Simulation summary

zinc indium gallium oxide ZnInGaO<sub>4</sub> (R3m, #160), Sb<sub>In</sub>, ordered model, q = +2, n<sub>def</sub> = 1×10²⁰ cm⁻³, without phonon-carrier scattering by r2SCAN + T-matrix and Boltzmann transport (remark: this method missed its lab check on dopants that give free carriers; the defect's scattering is probably a little low; the real, disordered material conducts heat much less well) -> avg. phonon-defect relaxation rate 1/τ<sub>def</sub> (f = 0.5 THz) 0.011 ns⁻¹, avg. phonon-defect relaxation rate 1/τ<sub>def</sub> (f = 1 THz) 0.15 ns⁻¹, avg. phonon-defect relaxation rate 1/τ<sub>def</sub> (f = 1.5 THz) 0.68 ns⁻¹, avg. phonon-defect relaxation rate 1/τ<sub>def</sub> (f = 2 THz) 2.5 ns⁻¹, avg. phonon-defect relaxation rate 1/τ<sub>def</sub> (f = 3 THz) 48 ns⁻¹, avg. phonon-defect relaxation rate 1/τ<sub>def</sub> (f = 4 THz) 67 ns⁻¹
amorphous SiO<sub>2</sub> with 4.1 OH per 100 Å² of surface, reaction O-H* + HfCp(NMe2)3 → O-Hf(C5H5)(NMe2)2* + HNMe2 (HfCp(NMe2)3 = (cyclopentadienyl)tris(dimethylamido)hafnium) at a full inhibitor layer of butanoic acid (bound by nPrCOOH + OH* → C4H7O2* + H2O; 3.4 per nm²), less one molecule per cell,, surface cell area 1.45 nm², p = 10 Pa by transition-state theory on HSE06-D3(BJ)//r2SCAN+rVV10 (remark: not checked against measurements; from a constrained structure, not a true saddle; one patch of a glass that a learned potential made; the separated products may be too high; the slab has a lower form; with estimated vibrations) -> log10 of the net turnover frequency in s⁻¹ at 150 °C, neglecting competing reactions 4.1, log10 of the net turnover frequency in s⁻¹ at 250 °C, neglecting competing reactions 4.1, log10 of the net turnover frequency in s⁻¹ at 350 °C, neglecting competing reactions 4.0